{"compound": "amorphous In-Ga-Zn oxide (In:Ga:Zn = 1:4:1)", "system": "13 O atoms (those within 4 Å of the defect) at an O vacancy (charge 0; the missing O was bonded to 1 In and 2 Ga; nearest metals Ga at 1.6 Å, Ga at 1.7 Å, In at 2.0 Å, Ga at 3.0 Å and Ga at 3.3 Å)", "method": "r2SCAN", "remark": "not checked against measurements; a learned potential made the glass", "mean initial-state ΔEB(O 1s) relative to the same atoms with no defect [eV]": -0.01}
{"compound": "amorphous In-Ga-Zn-O (In:Ga:Zn = 5:1:3)", "system": "12 O atoms (those within 4 Å of the defect) at interstitial H (charge -1; as H on metal; nearest metals In at 2.0 Å, In at 2.0 Å, Zn at 2.4 Å, Zn at 2.8 Å and In at 3.6 Å)", "method": "r2SCAN", "remark": "not checked against measurements; a learned potential made the glass; usually not the lowest form at this charge; without the cell's charged background, about 0.2 eV higher per unit of positive charge", "mean initial-state ΔEB(O 1s) relative to the same atoms with no defect [eV]": 0.04}
{"compound": "a-InGaZnO₄ at a low density of 5.24 g/cm³", "system": "10 O atoms (those within 4 Å of the defect) at an O vacancy (charge +2; the missing O was bonded to 2 Ga and 2 Zn; nearest metals Zn at 1.8 Å, Zn at 2.5 Å, Ga at 2.5 Å, Ga at 2.6 Å and Zn at 3.5 Å)", "method": "r2SCAN", "remark": "not checked against measurements; a learned potential made the glass; includes a lasting rearrangement of the glass; without the cell's charged background, about 0.2 eV higher per unit of positive charge", "mean initial-state ΔEB(O 1s) relative to the same atoms with no defect [eV]": 0.06}
{"compound": "amorphous form of In₂O₃", "system": "11 non-hydroxyl O atoms (those within 4 Å of the defect) at interstitial H (charge +1; as a hydroxyl; nearest metals In at 2.6 Å, In at 2.6 Å, In at 2.8 Å, In at 2.8 Å and In at 3.5 Å)", "method": "r2SCAN", "remark": "not checked against measurements; a learned potential made the glass; without the cell's charged background, about 0.2 eV higher per unit of positive charge", "mean initial-state ΔEB(O 1s) relative to the same atoms with no defect [eV]": 0.09}
{"compound": "amorphous In-Ga-Zn oxide (In:Ga:Zn = 2:2:1)", "system": "11 O atoms (those within 4 Å of the defect) at interstitial H (charge -1; as H on metal; nearest metals Zn at 1.8 Å, In at 1.8 Å, Ga at 2.5 Å, Ga at 3.1 Å and In at 3.2 Å)", "method": "r2SCAN", "remark": "not checked against measurements; a learned potential made the glass; usually not the lowest form at this charge; without the cell's charged background, about 0.2 eV higher per unit of positive charge", "mean initial-state ΔEB(O 1s) relative to the same atoms with no defect [eV]": -0.27}
{"compound": "amorphous ternary oxide containing gallium and zinc in a mole ratio of 2 to 1", "system": "13 non-hydroxyl O atoms (those within 4 Å of the defect) at interstitial H (charge -1; as a hydroxyl; nearest metals Ga at 2.4 Å, Ga at 2.4 Å, Ga at 2.5 Å, Ga at 2.5 Å and Ga at 2.6 Å)", "method": "r2SCAN", "remark": "not checked against measurements; a learned potential made the glass; metals trap two of the electrons, and in HSE06 such forms are almost never as stable as charge +1; without the cell's charged background, about 0.2 eV higher per unit of positive charge", "mean initial-state ΔEB(O 1s) relative to the same atoms with no defect [eV]": -0.18}
{"compound": "amorphous In-Ga-Zn-O (In:Ga:Zn = 10:1:1)", "system": "12 O atoms (those within 4 Å of the defect) at interstitial H (charge -1; as H on metal; nearest metals In at 1.8 Å, In at 2.1 Å, In at 2.8 Å, In at 2.8 Å and In at 2.8 Å)", "method": "r2SCAN", "remark": "not checked against measurements; a learned potential made the glass; usually not the lowest form at this charge; without the cell's charged background, about 0.2 eV higher per unit of positive charge", "mean initial-state ΔEB(O 1s) relative to the same atoms with no defect [eV]": -0.15}
{"compound": "amorphous SiO2 on monolayer MoS2", "system": "model's 78 O atoms bonded to two Si in the amorphous SiO2 in a stack", "method": "PBEsol on HSE06+D3(BJ) geometries", "remark": "atoms' shifts narrowly missed their lab check; one small model of the interface", "average initial-state oxygen 1s core-level binding energy shift with respect to the mean line position within the amorphous SiO₂ [eV]": 0.00, "min. initial-state O 1s CLS (vs. a-SiO₂ interior average) [eV]": -0.29, "maximum initial-state O 1s XPS chemical shift, measured from the mean peak position inside the amorphous SiO₂ [eV]": 0.28}
{"compound": "amorphous In-Ga-Zn-O (In:Ga:Zn = 3:1:2)", "system": "21 O atoms (those within 4 Å of the defect) at an O vacancy holding one H (charge -1; as H on metal; the missing O was bonded to 3 In; nearest metals In at 1.5 Å, In at 2.2 Å, Ga at 2.5 Å, In at 2.7 Å and In at 3.5 Å)", "method": "r2SCAN", "remark": "not checked against measurements; a learned potential made the glass; it may ionize in a larger cell; metals trap two of the electrons, and in HSE06 such forms are almost never as stable as charge +1; includes a lasting rearrangement of the glass; without the cell's charged background, about 0.2 eV higher per unit of positive charge", "mean initial-state ΔEB(O 1s) relative to the same atoms with no defect [eV]": 0.02}
{"compound": "amorphous In-Ga-Zn oxide (In:Ga:Zn = 1:2:1)", "system": "22 O atoms (those within 4 Å of the defect) at an O vacancy holding one H (charge -1; as H on metal; the missing O was bonded to 1 In, 2 Ga and 1 Zn; nearest metals Ga at 1.8 Å, In at 2.0 Å, In at 2.2 Å, Zn at 2.5 Å and In at 3.2 Å)", "method": "r2SCAN", "remark": "not checked against measurements; a learned potential made the glass; the structure isn't a minimum in HSE06; metals trap two of the electrons, and in HSE06 such forms are almost never as stable as charge +1; without the cell's charged background, about 0.2 eV higher per unit of positive charge", "mean initial-state ΔEB(O 1s) relative to the same atoms with no defect [eV]": -0.16}
{"compound": "amorphous ternary oxide containing indium and gallium in a mole ratio of 3 to 1", "system": "12 O atoms (those within 4 Å of the defect) at an O vacancy (charge +2; the missing O was bonded to 3 In; nearest metals In at 2.2 Å, In at 2.3 Å, In at 2.3 Å, In at 3.6 Å and In at 3.6 Å)", "method": "r2SCAN", "remark": "not checked against measurements; a learned potential made the glass; without the cell's charged background, about 0.2 eV higher per unit of positive charge", "mean initial-state ΔEB(O 1s) relative to the same atoms with no defect [eV]": 0.28}
{"compound": "amorphous In-Ga-Zn-O (In:Ga:Zn = 1:1:4)", "system": "11 O atoms (those within 4 Å of the defect) at an O vacancy holding one H (charge -1; as H on metal; the missing O was bonded to 1 In and 2 Zn; nearest metals Zn at 1.9 Å, Zn at 1.9 Å, In at 2.5 Å, Zn at 3.0 Å and Ga at 3.1 Å)", "method": "r2SCAN", "remark": "not checked against measurements; a learned potential made the glass; metals trap two of the electrons, and in HSE06 such forms are almost never as stable as charge +1; includes a lasting rearrangement of the glass; without the cell's charged background, about 0.2 eV higher per unit of positive charge", "mean initial-state ΔEB(O 1s) relative to the same atoms with no defect [eV]": -0.18}
{"compound": "amorphous ternary oxide containing indium and gallium in a mole ratio of 1 to 1", "system": "12 non-hydroxyl O atoms (those within 4 Å of the defect) at interstitial H (charge -1; as a hydroxyl; nearest metals In at 2.4 Å, In at 2.5 Å, Ga at 2.8 Å, In at 2.9 Å and In at 3.0 Å)", "method": "r2SCAN", "remark": "not checked against measurements; a learned potential made the glass; it may ionize in a larger cell; metals trap two of the electrons, and in HSE06 such forms are almost never as stable as charge +1; includes a lasting rearrangement of the glass; without the cell's charged background, about 0.2 eV higher per unit of positive charge", "mean initial-state ΔEB(O 1s) relative to the same atoms with no defect [eV]": -0.15}
{"compound": "amorphous In-Ga-Zn-O (In:Ga:Zn = 3:1:1)", "system": "12 non-hydroxyl O atoms (those within 4 Å of the defect) at interstitial H (charge +1; as a hydroxyl; nearest metals Ga at 2.5 Å, Zn at 2.6 Å, In at 2.7 Å, In at 2.9 Å and In at 3.1 Å)", "method": "r2SCAN", "remark": "not checked against measurements; a learned potential made the glass; without the cell's charged background, about 0.2 eV higher per unit of positive charge", "mean initial-state ΔEB(O 1s) relative to the same atoms with no defect [eV]": 0.05}
{"compound": "amorphous In-Ga-Zn-O (In:Ga:Zn = 4:2:3)", "system": "9 non-hydroxyl O atoms (those within 4 Å of the defect) at interstitial H (charge +1; as a hydroxyl; nearest metals In at 2.6 Å, In at 2.6 Å, In at 2.7 Å, Ga at 2.8 Å and In at 3.0 Å)", "method": "r2SCAN", "remark": "not checked against measurements; a learned potential made the glass; without the cell's charged background, about 0.2 eV higher per unit of positive charge", "mean initial-state ΔEB(O 1s) relative to the same atoms with no defect [eV]": 0.22}
{"compound": "amorphous form of Ga₂O₃", "system": "15 non-hydroxyl O atoms (those within 4 Å of the defect) at interstitial H (charge -1; as a hydroxyl; nearest metals Ga at 2.4 Å, Ga at 2.7 Å, Ga at 2.8 Å, Ga at 2.9 Å and Ga at 3.1 Å)", "method": "r2SCAN", "remark": "not checked against measurements; a learned potential made the glass; metals trap two of the electrons, and in HSE06 such forms are almost never as stable as charge +1; without the cell's charged background, about 0.2 eV higher per unit of positive charge", "mean initial-state ΔEB(O 1s) relative to the same atoms with no defect [eV]": 0.03}
{"compound": "amorphous ternary oxide containing indium and zinc in a mole ratio of 1 to 3", "system": "11 O atoms (those within 4 Å of the defect) at an O vacancy (charge 0; the missing O was bonded to 2 In and 1 Zn; nearest metals Zn at 1.6 Å, In at 1.9 Å, In at 2.3 Å, Zn at 2.7 Å and Zn at 3.1 Å)", "method": "r2SCAN", "remark": "not checked against measurements; a learned potential made the glass; it may ionize in a larger cell", "mean initial-state ΔEB(O 1s) relative to the same atoms with no defect [eV]": 0.09}
{"compound": "amorphous ternary oxide containing gallium and zinc in a mole ratio of 1 to 1", "system": "11 O atoms (those within 4 Å of the defect) at an O vacancy holding one H (charge -1; as H on metal; the missing O was bonded to 3 Ga; nearest metals Ga at 1.8 Å, Ga at 1.9 Å, Ga at 2.3 Å, Zn at 3.1 Å and Zn at 3.2 Å)", "method": "r2SCAN", "remark": "not checked against measurements; a learned potential made the glass; metals trap two of the electrons, and in HSE06 such forms are almost never as stable as charge +1; without the cell's charged background, about 0.2 eV higher per unit of positive charge", "mean initial-state ΔEB(O 1s) relative to the same atoms with no defect [eV]": -0.21}
{"compound": "amorphous In-Ga-Zn-O (In:Ga:Zn = 1:1:2)", "system": "90 O atoms, no defects, quench #5", "method": "r2SCAN", "remark": "not checked against measurements; a learned potential made the glass", "initial-state ΔBE(O 1s), avg. of the 10 atoms bonded to 2 Ga + 1 Zn vs. avg. of all O [eV]": 0.33, "initial-state ΔBE(O 1s), avg. of the 7 atoms bonded to 1 Ga + 2 Zn vs. avg. of all O [eV]": -0.28, "initial-state ΔBE(O 1s), avg. of the 6 atoms bonded to 1 Ga + 3 Zn vs. avg. of all O [eV]": 0.40, "mean O 1s core-level binding-energy shift for the 6 sites with 2 In, 1 Ga and 1 Zn nearest neighbors (initial state, relative to the mean of all O sites) [eV]": 0.04, "initial-state ΔBE(O 1s), avg. of the 9 atoms bonded to 2 In + 2 Zn vs. avg. of all O [eV]": -0.06, "initial-state ΔBE(O 1s), avg. of the 7 atoms bonded to 3 In + 1 Zn vs. avg. of all O [eV]": -0.06}
{"compound": "amorphous La₂O₃ film on amorphous HfO₂", "system": "model's 33 O atoms bonded to three Hf in the amorphous HfO2 in a stack", "method": "PBEsol on HSE06 geometries", "remark": "atoms' shifts narrowly missed their lab check; one small model of the interface; includes this model's interface dipole", "average initial-state oxygen 1s core-level binding energy shift with respect to the mean line position within the amorphous La₂O₃ [eV]": 0.82, "min. initial-state O 1s CLS (vs. a-La₂O₃ interior average) [eV]": 0.41, "maximum initial-state O 1s XPS chemical shift, measured from the mean peak position inside the amorphous La₂O₃ [eV]": 1.41}
{"compound": "amorphous Al₂O₃ film on amorphous InGaZn₄O₇", "system": "model's 4 O atoms bonded to two Al and two Zn in the amorphous Al2O3 in a stack", "method": "PBEsol on HSE06 geometries", "remark": "atoms' shifts narrowly missed their lab check; one small model of the interface; includes this model's interface dipole", "average initial-state oxygen 1s core-level binding energy shift with respect to the mean line position within the amorphous InGaZn₄O₇ [eV]": -0.36, "min. initial-state O 1s CLS (vs. a-InGaZn₄O₇ interior average) [eV]": -0.56, "maximum initial-state O 1s XPS chemical shift, measured from the mean peak position inside the amorphous InGaZn₄O₇ [eV]": 0.01}
{"compound": "amorphous In-Ga-Zn-O (In:Ga:Zn = 4:1:1)", "system": "12 non-hydroxyl O atoms (those within 4 Å of the defect) at interstitial H (charge -1; as a hydroxyl; nearest metals Ga at 2.5 Å, Zn at 2.7 Å, In at 2.7 Å, Zn at 3.1 Å and In at 3.2 Å)", "method": "r2SCAN", "remark": "not checked against measurements; a learned potential made the glass; it may ionize in a larger cell; metals trap two of the electrons, and in HSE06 such forms are almost never as stable as charge +1; without the cell's charged background, about 0.2 eV higher per unit of positive charge", "mean initial-state ΔEB(O 1s) relative to the same atoms with no defect [eV]": -0.01}
{"compound": "amorphous SiO2 on amorphous InGaZnO4", "system": "model's 7 O atoms bonded to two Zn, one Ga and one In in the amorphous InGaZnO4 in a stack", "method": "PBEsol on HSE06 geometries", "remark": "atoms' shifts narrowly missed their lab check; one small model of the interface", "average initial-state oxygen 1s core-level binding energy shift with respect to the mean line position within the amorphous InGaZnO₄ [eV]": 0.32, "min. initial-state O 1s CLS (vs. a-InGaZnO₄ interior average) [eV]": -0.17, "maximum initial-state O 1s XPS chemical shift, measured from the mean peak position inside the amorphous InGaZnO₄ [eV]": 0.86}
{"compound": "amorphous ternary oxide containing gallium and zinc in a mole ratio of 5 to 1", "system": "14 O atoms (those within 4 Å of the defect) at an O vacancy (charge 0; the missing O was bonded to 3 Ga; nearest metals Ga at 1.6 Å, Ga at 1.6 Å, Ga at 2.3 Å, Ga at 3.3 Å and Ga at 3.7 Å)", "method": "r2SCAN", "remark": "not checked against measurements; a learned potential made the glass", "mean initial-state ΔEB(O 1s) relative to the same atoms with no defect [eV]": 0.03}